Computed values

SnSi2 in Imma, #74, shear strain of +3% between the [100] and [001] directions
functional: SevenNet-l3i5 (machine-learned potential)
strain energy E_s: 2.722 meV per atom
shearing stress: 1.169 GPa

Zr2SnMoSe8 in P2/m
functional: SCAN
density of electronic states g(E) within roughly 0.4 eV on either side of the Fermi level: 0.330 states/eV per atom

cubic ZrO2 in Fm-3m, at 10 GPa
functional: DFT (PBEsol)
hole conductivity effective mass (directional harmonic mean): 0.698 m0

Zn4Sb2S in P4/mmm
functional: DFT (PBEsol)
remark: doubtful
density of electronic states g(E) within roughly 0.2 eV on either side of the Fermi level: 0.350 states/eV per atom

A-La2O3, shear strain of +4.5% between the [1-100] and [11-20] directions
functional: DFT (PBEsol)
mean nearest-neighbor separation: 2.405 Å
shortest center-to-vertex distance in the O coordination polyhedron: 2.347 Å
distance from oxygen to the furthest atom in its first coordination sphere: 2.760 Å

ordered Mg0.5Zn0.5O in P3m1, #156, -0.8% axial strain in the [0001] direction
functional: PET-OMat-S (machine-learned potential)
mean atomic volume: 12.3 Å³ per atom

TiV4Si3 in I4/mcm, #140, under biaxial strain of +2.4% in the (001) plane
functional: DFT (r2SCAN)
remark: doubtful: the average over energy may be far from the value at the Fermi level itself, and can even change the other way
density of electronic states g(E) within roughly 0.4 eV on either side of the Fermi level: 0.744 states/eV per atom

CaZn2PSb in P3m1, #156
functional: DFT (PBEsol)
mean atomic volume: 21.6 Å³ per atom

ordered Ga0.75Al0.25N in P3m1, #156
functional: DFT (PBE)
Voigt–Reuss–Hill shear modulus: 108.2 GPa
E_Hill: 269.7 GPa
C11: 335.8 GPa
C12: 115.5 GPa
C13: 82.25 GPa

B1 CsBr
functional: AM05
mean atomic volume: 49.3 Å³ per atom

La2YLuO6 in Pm, #6, -1.5% axial strain in the [100] direction
functional: MACE-MPA-0 (machine-learned potential)
strain energy E_s: 1.005 meV per atom
tension-positive uniaxial stress: -1.417 GPa

antifluorite K2Te
functional: PBE0@PBE
calculated E_g^dir: 3.616 eV

Hf2Au in I4/mmm, #139
functional: revTPSS
density of electronic states g(E) within roughly 0.2 eV on either side of the Fermi level: 0.354 states/eV per atom
average Fermi velocity: 4.981 10⁵ m/s

ordered VSe1.5Te0.5, nanosheet, -2.4% in-plane biaxial strain
functional: DFT (r2SCAN)
remark: doubtful
E_vac − E_CBM: 4.74 eV

LaYBr3Cl3 in P-6, #174
functional: DFT (PBE)
remark: doubtful
electron effective mass m*: 3.56 m0

GeGa2Te4 in I-4m2, #119
functional: PET-MAD-S 1.6 (machine-learned potential)
mean atomic volume: 27.8 Å³ per atom